{"compound": "W(110) (clean surface)", "system": "reaction W(CO)6 → W(CO)5* + CO* at a full inhibitor layer of aniline (bound by aniline → C6H6N* + ½ H2; 2.7 per nm²), less one molecule per cell,, 1.48 nm² cell, gas at 10 Pa", "method": "transition-state theory on optB88-vdW//r²SCAN+rVV10", "remark": "not checked against measurements; from a constrained structure, not a true saddle; other bonds change too; the top may be a constrained point on the way into the layer; with estimated vibrations", "log10 of the reverse rate constant in s⁻¹ (250 °C)": -13.9}
{"compound": "Ru(0001) with 1 ML of H in fcc hollow sites", "system": "reaction MoF6 → MoF5* + F*, 1.01 nm² cell, gas at 10 Pa", "method": "transition-state theory on rev-vdW-DF2//r²SCAN+rVV10", "remark": "this method missed its lab check on sticking probabilities; another reaction may be faster; the saddle may be that of another motion", "log10 of the reverse rate constant in s⁻¹ (250 °C)": 12.4}
{"compound": "clean TiN (100) facet", "system": "reaction Ru(tmm)(CO)3 → Ru(tmm)(CO)2* + CO* (Ru(tmm)(CO)3 = tricarbonyl(trimethylenemethane)ruthenium) at a full inhibitor layer of dichlorodimethylsilane (bound by SiMe2Cl2 → SiC2H6Cl* + Cl*; 1.7 per nm²), less one molecule per cell,, 1.78 nm² cell, gas at 10 Pa", "method": "transition-state theory on rev-vdW-DF2//r²SCAN+rVV10", "remark": "not checked against measurements; from a constrained structure, not a true saddle; with estimated vibrations", "log10 of the reverse rate constant in s⁻¹ (250 °C)": 9.8}
{"compound": "Mo(110) (clean surface)", "system": "reaction Mo(CO)6 → Mo(CO)5* + CO* at a full inhibitor layer of 2,2,6,6-tetramethyl-3,5-heptanedione (enol) (bound by Hthd → C11H19O2* + ½ H2; 1.3 per nm²), 1.54 nm² cell, gas at 10 Pa", "method": "transition-state theory on optB88-vdW//r²SCAN+rVV10", "remark": "not checked against measurements; from a constrained structure, not a true saddle; the rate leaves out the wait in a deeper state, so may be far too fast; the top may be a constrained point on the way into the layer; with estimated vibrations", "log10 of the reverse rate constant in s⁻¹ (250 °C)": -20.5, "log10 of the reaction probability per collision (250 °C)": -2.4}